First-principles data

We ran HSE on a complex of a F atom occupying an O lattice site and interstitial F in low quartz (SiO₂) (charge -1, spin 1/2, about C1 symmetry, nucleus: O with 2 Si at 1.60 to 1.65 Å, 1.65 Å from the atom with the most spin) (remark: this charge is never the stable one) and found that its isotropic ¹⁷O HFCC is -60.2 MHz, its uniaxial hyperfine constant b of the oxygen-17 nucleus (A∥ = a + 2b) is -15.9 MHz, its eQV_zz/h at the ¹⁷O nucleus is -4.56 MHz, its quadrupole asymmetry parameter is 0.53, its Voronoi atomic spin population ρ is 0.096 electrons and its integrated s spin density inside the atomic PAW sphere is 0.007 electrons.
When a N atom occupying an O lattice site in InGaZnO₄ [No. 10] (Ga and Zn ordered in rows, charge +1, spin 1, on the O site with 2 Ga and 2 Zn at a mean 1.99 Å, about Cs symmetry, nucleus: O with 1 Zn at 1.97 Å and 3 In at 2.17 to 2.18 Å, 2.84 Å from the atom with the most spin, mean of 2 alike) is calculated with HSE (remark: this charge is never the stable one), the isotropic ¹⁷O HFCC is -9.38 MHz, the uniaxial hyperfine constant b of the oxygen-17 nucleus (A∥ = a + 2b) is -6.66 MHz, the eQV_zz/h at the ¹⁷O nucleus is -1.19 MHz, the quadrupole asymmetry parameter is 0.31, the Voronoi atomic spin population ρ is 0.077 electrons and the integrated s spin density inside the atomic PAW sphere is 0.003 electrons.
When an Y atom occupying an Al lattice site in alpha-Al₂O₃ [No. 167] (charge +1, spin 1/2, about C1 symmetry, nucleus: O with 4 Al at 1.87 to 2.01 Å, 2.49 Å from the atom with the most spin) is calculated with r2SCAN on HSE06 geometries (remark: in a test radical the isotropic part was over 25% off the all-electron value), the isotropic ¹⁷O HFCC is -15.9 MHz and the uniaxial hyperfine constant b of the oxygen-17 nucleus (A∥ = a + 2b) is -18.5 MHz.
When a complex of a vacant N site and a vacant Si site in sinoite (Si₂N₂O) (charge 0, spin 1/2, about C1 symmetry, nucleus: O with 2 Si at 1.63 Å, 2.62 Å from the atom with the most spin) is calculated with DD-PBE0 on HSE06 geometries, the isotropic ¹⁷O HFCC is -8.03 MHz, the uniaxial hyperfine constant b of the oxygen-17 nucleus (A∥ = a + 2b) is -7.20 MHz, the eQV_zz/h at the ¹⁷O nucleus is -5.31 MHz and the Voronoi atomic spin population ρ is 0.037 electrons.
We ran PBEsol on HSE06 geometries on a Fe atom occupying a Hf lattice site in monoclinic HfO₂ [No. 14] (charge -2, spin 2, about C1 symmetry, nucleus: O with 2 Hf at 1.99 to 2.01 Å and 1 Fe at 2.15 Å, 2.15 Å from the atom with the most spin) and found that its isotropic ¹⁷O HFCC is -9.61 MHz, its uniaxial hyperfine constant b of the oxygen-17 nucleus (A∥ = a + 2b) is -2.50 MHz, its eQV_zz/h at the ¹⁷O nucleus is -0.48 MHz and its Voronoi atomic spin population ρ is 0.074 electrons.
We ran PBEsol on HSE06 geometries on Ni on Zn's site in wurtzite ZnO [P63mc] (charge +1, spin 3/2, about C3v symmetry, nucleus: O with 1 Ni at 1.87 Å and 3 Zn at 2.03 Å, 1.87 Å from the atom with the most spin, mean of 4 alike) and found that its isotropic ¹⁷O HFCC is -14.9 MHz, its uniaxial hyperfine constant b of the oxygen-17 nucleus (A∥ = a + 2b) is -6.62 MHz, its eQV_zz/h at the ¹⁷O nucleus is -2.05 MHz and its Voronoi atomic spin population ρ is 0.219 electrons.
When a vacant Ga site in β-Ga₂O₃ [No. 12] (charge +2, spin 3/2, on the Ga site with 4 O at a mean 1.84 Å, about C1 symmetry, nucleus: O with 2 Ga at 1.98 to 2.00 Å, with the most spin) is calculated with DD-PBE0 on HSE06 geometries (remark: a lower, rearranged state exists; the state is in doubt; the ground state is unsure), the isotropic ¹⁷O HFCC is -15.3 MHz, the uniaxial hyperfine constant b of the oxygen-17 nucleus (A∥ = a + 2b) is -45.6 MHz, the eQV_zz/h at the ¹⁷O nucleus is -15.0 MHz and the Voronoi atomic spin population ρ is 0.953 electrons.
We ran HSE on a Zr self-interstitial in monoclinic ZrO₂ [No. 14] (charge -1, spin 1/2, about C1 symmetry, nucleus: O with 5 Zr at 2.12 to 2.34 Å, 4.71 Å from the atom with the most spin) and found that its isotropic ¹⁷O HFCC is -14.5 MHz, its uniaxial hyperfine constant b of the oxygen-17 nucleus (A∥ = a + 2b) is -1.32 MHz, its eQV_zz/h at the ¹⁷O nucleus is 1.46 MHz, its quadrupole asymmetry parameter is 0.55, its Voronoi atomic spin population ρ is 0.005 electrons and its integrated s spin density inside the atomic PAW sphere is 0.002 electrons.